Formula & Symmetry & System & Functional & Remark & Substitution energy [eV] \\
\hline
Cd5HgSe6 & Cm, no. 8 & As_Se center (site 4 of 6), 1 out of 18 & HSE06 hybrid DFT & - & 2.4 \\
BeCdSe2 & Pna21, no. 33 & I_Se center (site 1 of 2), 1 out of 16 & r2SCAN meta-GGA & doubtful: a missing or small moment may come from starting with too little spin, or none & 2.4 \\
PtS (platinous sulfide) & P42/m, no. 84 & Ag_Pt center (site 2 of 3), 1 out of 16 & PET-OMAD-S (machine-learned potential) & - & 0.9 \\
Ca2RuSi2 & C2/m & Ge substituting for Si (3-fold site), 1 in 12 & SevenNet-l3i5 (machine-learned potential) & - & 0.2 \\
Mo2C (molybdenum hemicarbide) & P-31m, no. 162 & Au_Mo center, 1 out of 18 & DFT-LDA & doubtful: it includes the strain energy of another functional's geometry & 2.6 \\
D022 niobium trialuminide & - & Bi_Nb center, 1 out of 9 & OFR2 & doubtful: it includes the strain energy of another functional's geometry & 5.7 \\
LaTiGe3 & P63/mmc, no. 194 & Gd_La center, 1 out of 6 & r2SCAN meta-GGA & - & 0.6 \\
kesterite AZTS & - & Ge_Sn center, 1 out of 4 & r2SCAN meta-GGA & - & 0.1 \\
MnAl12 & Im-3 & Si substituting for Mn, 1 in 4 & PET-OMat-S (machine-learned potential) & - & 2.8 \\
IrIn3 & P42/mnm, no. 136 & Ag_In center (8-fold site), 1 out of 24 & PET-OMAD-S (machine-learned potential) & - & 0.1 \\
SiBi4Te7 & P-3m1 & Sb substituting for Bi (site 1 of 2), 1 in 16 & rVV10 & - & 0.2 \\
Ca2AgIn & Fm-3m & Hg substituting for Ag, 1 in 8 & r2SCAN meta-GGA & - & -0.7 \\
W3MoS5Te3 & Pm, no. 6 & As_S center (site 4 of 5), 1 out of 10 & DFT-LDA & doubtful: it includes the strain energy of another functional's geometry & 2.0 \\
ZrPdGe & Pnma, no. 62 & Al_Ge center, 1 out of 8 & r²SCAN+SOC & doubtful: it includes the strain energy of another functional's geometry & 0.6 \\
B2 RuTi & Pm-3m, cubic & Er incorporated on the Ru sublattice, substitution level 1/16 & MACE-MPA-0 (machine-learned potential) & - & 3.8 \\
HfCuSn & P4/nmm & Zr substituting for Hf, 1 in 8 & vdW-DF3-opt2 & doubtful: it includes the strain energy of another functional's geometry & -0.4 \\
Al5AsSb4 & I-4 & Te substituting for Sb, 1 in 16 & PET-OMat-S (machine-learned potential) & - & -0.2 \\
Sr3V2O8 & R-3m & Rh substituting for Sr (10-fold site), 1 in 6 & HSE06 hybrid DFT & - & 7.9 \\
BeCd3S4 & P-43m, no. 215 & Se_S center, 1 out of 16 & DFT (PBEsol) & - & 0.3 \\
Ca3Co2O6 & R-3c, no. 167 & Mg_Co center (site 1 of 2), 1 out of 8 & r2SCAN meta-GGA & - & -3.3 \\
A15 V3Au & - & Al_Au center, 1 out of 8 & r2SCAN meta-GGA & - & -1.1 \\
Ag3AsS4 (silver tetrathioarsenate) & Pmn21, no. 31 & vanadium atom occupying an Ag lattice site (site 2 of 2), 1 out of 12 & DFT (PBEsol) & - & -1.6 \\
Cr4ZnC2P & P-6m2 & Cd substituting for Zn, 1 in 4 & r2SCAN meta-GGA & doubtful: the cells may be in different spin or electronic states, so their differences needn't come from the stated change & -1.0 \\
Zr3Ti2N5 & C2/m & W substituting for Zr (site 1 of 2), 1 in 15 & r²SCAN+SOC & doubtful: it includes the strain energy of another functional's geometry & 3.8 \\